Calculations on Sn3SSe5 [P3m1] with TM yield a mean electron mass of 0.34 m_e.
Calculations on CuS₆Y₃ [P1̄] with r²SCAN+D3(BJ)-ATM (remark: doubtful: the gap is so narrow that the bands may be inverted) yield a mean electron mass of 1.07 m_e.
With r2SCAN meta-GGA, we obtain for As₄Pt₄Zr₃ [I4̄2m] a mean electron mass of 0.16 m_e.
With r2SCAN meta-GGA, we obtain for CdGaInS₂Te₂ [P1] a mean electron mass of 0.17 m_e.